vacuum-separated HfO2 (010) slab containing 6 cation layers and constructed from the monoclinic structure (space group P21/c), surface cell: 2 × 1, adsorbates: none; one-shot HSE06 on r2SCAN+rVV10 orbitals and geometries (remark: not checked against measurements); surface energy (mean of both faces): 1.4 J/m²; energy relative to the bulk monoclinic (P21/c) phase: 391.3 meV per cation
vacuum-separated Hf0.5Zr0.5O2 (010) slab containing 6 cation layers and constructed from the monoclinic structure (space group P21/c), Hf and Zr on alternating planes, each surface covered with 2 HF per 27 Å² cell; r2SCAN on r2SCAN+rVV10 geometries (remark: not checked against measurements); surface energy (mean of both faces, relative to the crystal and free HF at 0 K): -0.9 J/m²; energy relative to the bulk monoclinic (P21/c) phase and free HF at 0 K: -262.1 meV per cation; energy change from the bare film (per HF taken up, negative if favorable): -2.000 eV
free-standing rutile (P42/mnm) GeO2(101) slab with 4 cation layers, clean surface; LDA on r2SCAN+rVV10 geometries (remark: not checked against measurements); surface energy (mean of both faces): 1.9 J/m²; energy relative to the bulk rutile (P42/mnm) phase: 699.9 meV per cation; magnitude of the difference between its faces' vacuum levels: 0.00 eV
vacuum-separated ZrO2 (111) slab containing 5 cation layers and constructed from the monoclinic structure (space group P21/c), 1 NH3 adsorbed on each surface per 49 Å² cell; LDA on r2SCAN+rVV10 geometries (remark: not checked against measurements); surface energy (mean of both faces, relative to the crystal and free NH3 at 0 K): 0.9 J/m²; energy relative to the bulk monoclinic (P21/c) phase and free NH3 at 0 K: 292.0 meV per cation; energy change from the bare film (per NH3 taken up, negative if favorable): -1.765 eV
SiTi(101) surface in Pnma, orthorhombic, outer planes as cut: Si/Si/TiSi/Ti at depths of 0.0/0.8/1.2/2.2 Å, axes: 6.5 × 3.6 × 5.0 Å; r2SCAN+rVV10//rev-vdW-DF2 (remark: not checked against measurements); surface energy (at mid-range chemical potentials): 2.5 J/m²
8-cation-layer free-standing (100) slab of C2/m θ-Al2O3, 11.8 x 2.9 x 5.6 Å reference cell for hkl, uncovered surfaces; one-shot HSE06 on r2SCAN+rVV10 orbitals and geometries (remark: not checked against measurements); surface energy (mean of both faces): 0.7 J/m²; energy relative to the bulk α (corundum, R-3c) phase: 131.0 meV per cation; energy of the crystal that it was cut from relative to the bulk α (corundum, R-3c) phase: 45.1 meV per cation
substrate-free (010) film of beta-Ga2O3 (C2/m) made up of 10 cationic layers, Miller indices referred to a 12.2 × 3.0 × 5.8 Å cell, NH substituted for O, 3 per 69 Å² surface cell on each side; PBEsol on r2SCAN+rVV10 geometries (remark: not checked against measurements); surface energy (mean of both faces, relative to the crystal and free NH3 and H2O at 0 K): 1.6 J/m²; energy relative to the bulk β (C2/m) phase and free NH3 and H2O at 0 K: 352.7 meV per cation; energy change from the bare film (per O replaced by NH, taking up NH3 and giving off H2O, negative if favorable): 0.393 eV